First-principles data

We ran HSEsol on FeCuSe3 in R-3 and found that its calculated energy gap is 0.00 eV.

We ran r2SCAN meta-GGA on CaPt2AlSn in P4/nmm and found that its average volume per atom is 20.3 A^3/atom.

We ran r2SCAN meta-GGA on In3Ga3P5As in P3m1 (ε = +2% along [1-100], all other strain components zero) and found that its average nearest-neighbor distance is 2.435 angstrom, its shortest bond length from P to its first coordination sphere is 2.359 angstrom and its d_max from P to its first coordination shell is 2.564 angstrom.

When Mg2SnZnO4 in P2/m is calculated with HSE06 hybrid DFT, the lattice constant a is 5.507 angstrom, the b lattice parameter is 3.070 angstrom, the cell parameter along the c axis is 5.839 angstrom, the ρ is 5.395 g/cm³, the average nearest-neighbor distance is 2.121 angstrom and the β angle of the conventional unit cell is 112.3 deg.

We ran rev-vdW-DF2 on ordered Hf0.5Zr0.5O2 in P-4m2 (biaxially strained by -1.2% in the (001) plane) and found that its elastic strain energy is 5.842 meV/atom and its average in-plane stress (tensile positive) is -7.088 GPa.

We ran DFT-LDA on MnMo7 in P4/mmm ((100) biaxial strain, ε∥ = +1.6%, ε⊥ = 0) and found that its net magnetic moment μ is 0.10 μB/atom.

We ran r2SCAN meta-GGA on MnNi5Al in P4/mmm (remark: not the ground state) and found that its net magnetic moment μ is 0.14 μB/atom.

We ran r2SCAN meta-GGA on Ni3Cd in I4/mmm (keeping the Ni3Ga lattice) and found that its longitudinal acoustic velocity (polycrystalline average) is 6.112 km s⁻¹, its polycrystalline shear wave velocity is 2.637 km s⁻¹ and its Debye temperature derived from elastic moduli is 398.1 K.

We ran r2SCAN+rVV10 on ScBiS3 in R3c (biaxially strained by -2% in the (0001) plane) and found that its calculated energy gap is 1.76 eV.

When Ca3Fe2O5Br2 in I4/mmm is calculated with MACE-MPA-0 (machine-learned potential) (remark: without LO-TO splitting), the highest Γ-point phonon frequency is 677 cm-1.

When Sr3Sb2O8 in R-3m (biaxially strained by +1% in the (0001) plane) is calculated with GW (G₀W₀@r2SCAN), the calculated energy gap is 5.04 eV.

When M-Nb2O5 in I4/mmm (-1% [110] uniaxial strain) is calculated with r2SCAN+SOC, the elastic strain energy is 1.299 meV/atom and the uniaxial stress σ (positive in tension) is -2.985 GPa.

We ran PET-OMat-S (machine-learned potential) on TbPtP in F-43m and found that its E_form is -1.06 eV/atom.

We ran r2SCAN meta-GGA on Cs2IrF6 in Fm-3m (biaxially strained by +1% in the (111) plane) and found that its net magnetic moment μ is 0.11 μB/atom.

When Ti3Ni4Ge4 in Immm (biaxially strained by +1% in the (001) plane) is calculated with DFT (PBEsol), the electronic density of states near the Fermi level (within about 0.4 eV) is 0.607 states/eV per atom, the elastic strain energy is 2.220 meV/atom and the average in-plane stress (tensile positive) is 3.220 GPa.

We ran r2SCAN meta-GGA on Ti5Cd2 in C2/m and found that its average volume per atom is 17.9 A^3/atom.